- amorphous InGaZnO_x (In/Ga/Zn molar ratio 2/1/1), In atom (bonded to 6 O; 3.13 Å from the defect) at interstitial H (charge +1; as a hydroxyl; nearest metals Ga at 2.5 Å, Zn at 2.6 Å, In at 2.7 Å, Zn at 2.8 Å and In at 3.0 Å): DFT (r2SCAN) (remark: such values missed their lab check, which had only other elements; a learned potential made the glass; includes a lasting rearrangement of the glass) ¹¹⁵In quadrupolar coupling constant C_Q 265 MHz, η_Q 0.68